Calculated properties

Crystal	Case	Theory	Remark	Result
clean Ag(111)	ordered monolayer of the sulfonic acid C8H18O3S (R-SO3H → RSO3* + ½ H2, R = octyl), 4.63 molecules per nm², 1 per cell	BEEF-vdW on rev-vdW-DF2 geometries	this kind of calculation missed its lab check; such changes were mostly too negative	work function change upon coating -0.82 eV
bare (10-10)-oriented AlN surface	ordered monolayer of the thiol C6H6S (R-SH → RS* + H*, R = phenyl, H* on a surface anion), 4.32 molecules per nm², 2 per cell	optB88-vdW on rev-vdW-DF2 geometries	this kind of calculation missed its lab check; such changes were mostly too negative	work function shift relative to the uncoated surface, from the vacuum potential step in the absence of band bending -0.26 eV
clean Ni(111)	ordered monolayer of the carboxylic acid C13H26O2 (R-COOH → RCOO* + ½ H2, R = dodecyl), 3.85 molecules per nm², 1 per cell	r2SCAN+rVV10 on rev-vdW-DF2 geometries	this kind of calculation missed its lab check; such changes were mostly too negative	work function change upon coating -1.24 eV
pristine (110) surface of rutile GeO$_2$	ordered monolayer of the sulfonic acid C8H18O3S (R-SO3H → RSO3* + H*, R = octyl, H* on a surface anion), 4.2 molecules per nm², 3 per cell	optB88-vdW on rev-vdW-DF2 geometries	this kind of calculation missed its lab check; sensitive to the slab's thickness; such changes were mostly too negative; not every molecule is bonded to the surface	work function shift relative to the uncoated surface, from the vacuum potential step in the absence of band bending -1.70 eV
bare tetragonal SrTiO3(001), TiO2-ended	ordered monolayer of the amine C12H27N (R-NH2 → RNH2*, R = dodecyl), 3.3 molecules per nm², 1 per cell	r2SCAN+rVV10 on rev-vdW-DF2 geometries	this kind of calculation missed its lab check; such changes were mostly too negative	work function shift relative to the uncoated surface, from the vacuum potential step in the absence of band bending -2.25 eV
clean Ti(0001)	ordered monolayer of the phosphonic acid C18H39O3P (R-PO(OH)2 → RPO3H* + ½ H2, R = octadecyl), 3.37 molecules per nm², 1 per cell	rev-vdW-DF2	this kind of calculation missed its lab check; r2SCAN+rVV10's magnetism here may be an artefact; such changes were mostly too negative; a packing with broken molecules is lower, so the layer may not last; without spin, though the layer may be magnetic	work function change upon coating -1.90 eV
bare WC(0001), ending in W	ordered monolayer of the carboxylic acid C19H38O2 (R-COOH → RCOO* + ½ H2, R = octadecyl), 3.9 molecules per nm², 2 per cell	optB88-vdW on rev-vdW-DF2 geometries	this kind of calculation missed its lab check; such changes were mostly too negative; noisy by about 0.05 eV; a carboxylate has bent over, and binds through its carbon too	work function change upon coating -1.31 eV
bare Pt(111)	ordered monolayer of the amine C4H11N (R-NH2 → RNH2*, R = butyl), 5 molecules per nm², 1 per cell	r2SCAN+rVV10 on rev-vdW-DF2 geometries	this kind of calculation missed its lab check; such changes were mostly too negative	work function change upon coating -3.71 eV